Simulation summary

Ti2SnMoS8 [C2/m] / PBE+SOC (remark: doubtful: it includes the strain energy of another functional's geometry) / formation energy -0.9 eV per atom
LaTi2S4I [P4/mmm] / r2SCAN (remark: doubtful: it includes the strain energy of another functional's geometry) / formation energy -1.6 eV per atom
Er-Fe-Al compound ErFe6Al6 [Immm, No. 71] / PBE / formation energy -0.4 eV per atom
Ta4C3N [Pm-3m, No. 221] / PBE / formation energy -0.7 eV per atom
LiNO3 [R3m, No. 160] / MACE-MPA-0 (machine-learned potential) / formation energy -1.0 eV per atom; vs observed: LiNO3 (R-3c): formation enthalpy = -115.35 kcal/mol (298 K)
manganese lead germanide (Mn6PbGe) [P-6m2, No. 187] / LDA (remark: doubtful: it includes the strain energy of another functional's geometry) / formation energy 0.3 eV per atom
ordered Ga0.75Al0.25P0.5Sb0.5 [Fmm2, No. 42] / PBE+D3(BJ) (remark: doubtful: it includes the strain energy of another functional's geometry) / formation energy -0.2 eV per atom
Ta2Si3C5 [R3m, No. 160] / PET-OMat-S (machine-learned potential) / formation energy -0.1 eV per atom
ordered Ti0.5Zr0.5O2 [I41/a, No. 88] / MACE-MPA-0 (machine-learned potential) / formation energy -3.3 eV per atom; vs observed: ZrTiO4 (Pbcn): formation enthalpy = -2024.1 kJ/mol (298 K)
NaLaSn2O6 [Amm2] / SevenNet-0 (machine-learned potential) / formation energy -2.1 eV per atom
ordered AuAl0.5Ga0.5S0.5Se1.5 [P3m1, No. 156] / PBE+D3(BJ) / formation energy -0.2 eV per atom
clinopyroxene MgGeO3 / RPBE (remark: doubtful: it includes the strain energy of another functional's geometry) / formation energy -1.9 eV per atom; vs observed: MgGeO3 (phase not stated): formation enthalpy = -1208.3 kJ/mol, or -2.5046 eV/atom (298 K)